Relaxed structures from a DFT study of CoCp(CO)2 adsorbed on GaN(0001), with OH on three in four of the top Ga atoms and H2O on the rest

They can include metastable forms and reference structures, such as a clean host or a free molecule. Learned potentials proposed many of the starting structures, and made any amorphous part.

A slab (C7CoGa48H29N48O14), relaxed in r2SCAN+rVV10 with the first 57 atoms held:
147
Lattice="11.0056 0 0 -5.5028 9.5311 0 0 0 33" pbc="T T F"
H 1.828 0.011 5
H -0.904 1.588 5.001
H 1.827 3.166 5.001
H 7.331 3.188 5
H 4.599 4.765 5.001
H 7.33 6.343 5
H 1.828 6.365 5.001
H -0.904 7.942 5.001
H 1.827 9.52 5.001
N 7.339 0.003 6.021
N 4.586 1.588 5.954
N 10.085 1.588 6.021
N 1.836 3.18 6.021
N 7.339 3.174 6.02
N -0.917 4.766 5.954
N 4.582 4.765 6.021
N -3.667 6.357 6.02
N 1.836 6.351 6.021
N -0.921 7.942 6.021
N 4.586 7.942 5.954
N -3.667 9.528 6.02
Ga 3.708 0.068 6.604
Ga 0.917 1.588 6.64
Ga 6.341 1.589 6.604
Ga 3.708 3.109 6.604
Ga -1.795 3.245 6.604
Ga 0.839 4.766 6.604
Ga 6.42 4.765 6.64
Ga -1.795 6.286 6.604
Ga 3.708 6.422 6.604
Ga 0.917 7.942 6.64
Ga 6.342 7.943 6.604
Ga 3.708 9.463 6.603
N 3.668 0 8.56
N 9.171 0 8.56
N 0.917 1.589 8.56
N 6.42 1.589 8.56
N -1.834 3.177 8.56
N 3.668 3.177 8.56
N 0.917 4.766 8.56
N 6.42 4.766 8.56
N -1.834 6.354 8.56
N 3.668 6.354 8.56
N -4.586 7.943 8.56
N 0.917 7.943 8.56
Ga 1.834 0 9.198
Ga 7.337 0 9.198
Ga -0.917 1.589 9.198
Ga 4.586 1.589 9.198
Ga 1.834 3.177 9.198
Ga 7.337 3.177 9.198
Ga -0.917 4.766 9.198
Ga 4.586 4.766 9.198
Ga -3.668 6.354 9.198
Ga 1.834 6.354 9.198
Ga -0.917 7.943 9.198
Ga 4.586 7.943 9.198
N -0.912 1.601 11.133
N 1.835 3.174 11.143
N 7.337 3.164 11.146
N -0.918 4.774 11.141
N 4.588 4.77 11.141
N 7.338 6.34 11.133
N 1.828 6.357 11.141
N -0.913 7.941 11.144
N 4.583 7.956 11.135
N -3.666 9.525 11.131
N 4.59 1.59 11.155
N 1.823 9.529 11.151
Ga 9.167 0.022 11.773
Ga 0.918 1.575 11.778
Ga 6.42 1.585 11.828
Ga -1.831 3.189 11.795
Ga 3.671 3.179 11.782
Ga 0.911 4.766 11.786
Ga 6.427 4.752 11.786
Ga -1.838 6.358 11.802
Ga 3.664 6.367 11.762
Ga 0.914 7.939 11.817
Ga 6.425 7.931 11.765
Ga -1.835 9.526 11.791
N 9.179 0.041 13.708
N 0.932 1.566 13.711
N -1.826 3.199 13.73
N 3.67 3.201 13.746
N 6.419 4.734 13.722
N 0.918 4.757 13.733
N -1.854 6.36 13.743
N 3.673 6.385 13.705
N 6.42 7.919 13.696
N -1.844 9.525 13.726
N 6.415 1.575 13.805
N 0.916 7.924 13.768
Ga 1.825 3.166 14.295
Ga 4.596 4.792 14.288
Ga 4.594 7.977 14.261
Ga -0.897 1.622 14.368
Ga 4.558 1.58 14.388
Ga 7.36 3.169 14.413
Ga -0.919 4.782 14.403
Ga 1.845 6.337 14.386
Ga 7.318 6.339 14.379
Ga -0.936 7.944 14.403
Ga -3.673 9.506 14.369
Ga 1.856 9.508 14.406
O 4.198 1.679 16.19
O -0.624 1.789 16.184
O 1.853 2.894 16.213
O 7.687 3.345 16.216
O -0.712 5.074 16.202
O 4.567 5.073 16.206
O 2.214 6.124 16.18
O 6.979 6.268 16.199
O -0.997 8.126 16.229
O 4.627 8.217 16.184
O -3.972 9.338 16.188
O 2.241 9.363 16.205
H 2.671 2.337 16.432
H 3.679 5.544 16.4
H 5.362 5.649 16.415
H 3.789 8.732 16.408
H 5.472 8.74 16.381
H 1.008 2.42 16.454
H 7.408 5.463 16.534
H -3.409 8.623 16.523
H 4.265 0.804 16.598
H 9.573 2.137 16.59
H -0.934 7.237 16.614
H -1.315 4.522 16.714
H 1.502 5.674 16.657
H 1.564 8.864 16.678
H 6.996 3.01 16.801
H 1.049 0.783 18.381
H -2.032 9.161 18.433
O 5.843 2.977 18.651
O 2.15 4.85 18.945
C 4.784 2.686 19.001
C 3.011 0.194 19.232
C 1.742 0.797 19.209
C 2.583 3.809 19.18
Co 3.214 2.257 19.533
C 3.617 0.484 20.507
C 1.563 1.47 20.467
H 0.696 2.05 20.745
H 4.603 0.172 20.814
C 2.704 1.238 21.285
H 2.861 1.604 22.286

A slab (Ga48H24N48O12), relaxed in r2SCAN+rVV10 with the first 57 atoms held:
132
Lattice="11.0056 0 0 -5.5028 9.5311 0 0 0 29" pbc="T T F"
H 1.828 0.011 5
H -0.904 1.588 5.001
H 1.827 3.166 5.001
H 7.331 3.188 5
H 4.599 4.765 5.001
H 7.33 6.343 5
H 1.828 6.365 5.001
H -0.904 7.942 5.001
H 1.827 9.52 5.001
N 7.339 0.003 6.021
N 4.586 1.588 5.954
N 10.085 1.588 6.021
N 1.836 3.18 6.021
N 7.339 3.174 6.02
N -0.917 4.766 5.954
N 4.582 4.765 6.021
N -3.667 6.357 6.02
N 1.836 6.351 6.021
N -0.921 7.942 6.021
N 4.586 7.942 5.954
N -3.667 9.528 6.02
Ga 3.708 0.068 6.604
Ga 0.917 1.588 6.64
Ga 6.341 1.589 6.604
Ga 3.708 3.109 6.604
Ga -1.795 3.245 6.604
Ga 0.839 4.766 6.604
Ga 6.42 4.765 6.64
Ga -1.795 6.286 6.604
Ga 3.708 6.422 6.604
Ga 0.917 7.942 6.64
Ga 6.342 7.943 6.604
Ga 3.708 9.463 6.603
N 3.668 0 8.56
N 9.171 0 8.56
N 0.917 1.589 8.56
N 6.42 1.589 8.56
N -1.834 3.177 8.56
N 3.668 3.177 8.56
N 0.917 4.766 8.56
N 6.42 4.766 8.56
N -1.834 6.354 8.56
N 3.668 6.354 8.56
N -4.586 7.943 8.56
N 0.917 7.943 8.56
Ga 1.834 0 9.198
Ga 7.337 0 9.198
Ga -0.917 1.589 9.198
Ga 4.586 1.589 9.198
Ga 1.834 3.177 9.198
Ga 7.337 3.177 9.198
Ga -0.917 4.766 9.198
Ga 4.586 4.766 9.198
Ga -3.668 6.354 9.198
Ga 1.834 6.354 9.198
Ga -0.917 7.943 9.198
Ga 4.586 7.943 9.198
N -0.913 1.602 11.133
N 1.836 3.173 11.144
N 7.336 3.164 11.144
N -0.916 4.775 11.142
N 4.586 4.77 11.142
N 7.339 6.341 11.133
N 1.829 6.356 11.142
N -0.912 7.942 11.145
N 4.585 7.955 11.136
N -3.667 9.526 11.131
N 1.824 9.528 11.149
N 4.589 1.591 11.153
Ga 9.168 0.021 11.771
Ga 0.918 1.577 11.78
Ga 6.419 1.582 11.823
Ga -1.831 3.191 11.792
Ga 3.671 3.178 11.785
Ga 0.914 4.764 11.788
Ga 6.428 4.753 11.782
Ga -1.836 6.358 11.803
Ga 3.665 6.369 11.764
Ga -4.579 7.932 11.768
Ga 0.914 7.939 11.817
Ga -1.835 9.529 11.791
N 3.658 -0.001 13.725
N 9.179 0.04 13.706
N 0.929 1.568 13.713
N -1.83 3.204 13.726
N 6.421 4.736 13.715
N 0.922 4.754 13.736
N -1.85 6.36 13.746
N 3.676 6.388 13.709
N 6.425 7.919 13.701
N 6.413 1.569 13.795
N 3.671 3.198 13.753
N 0.917 7.923 13.769
Ga 1.825 3.162 14.305
Ga 4.598 4.793 14.284
Ga 4.598 7.981 14.265
Ga -0.903 1.625 14.366
Ga 4.563 1.579 14.392
Ga 7.355 3.166 14.4
Ga -0.917 4.781 14.403
Ga 1.849 6.337 14.39
Ga 7.322 6.337 14.38
Ga -0.935 7.947 14.399
Ga -3.671 9.508 14.372
Ga 1.857 9.507 14.404
O 4.237 1.658 16.212
O -0.647 1.813 16.174
O 1.908 2.854 16.226
O 7.61 3.28 16.218
O -0.725 5.095 16.201
O 4.612 5.073 16.199
O 2.19 6.108 16.187
O 6.974 6.235 16.199
O -1.013 8.173 16.216
O 4.666 8.233 16.188
O -3.961 9.376 16.194
O 2.247 9.375 16.202
H 2.749 2.304 16.401
H 3.746 5.539 16.425
H 5.435 5.636 16.389
H 5.522 8.745 16.386
H 3.842 8.751 16.425
H 1.094 2.347 16.481
H 7.441 5.456 16.543
H 4.292 0.765 16.586
H 9.524 2.066 16.593
H 1.439 5.668 16.612
H -0.969 7.307 16.647
H -3.322 8.752 16.569
H 6.91 2.848 16.72
H -1.123 4.397 16.732
H 1.57 8.884 16.683
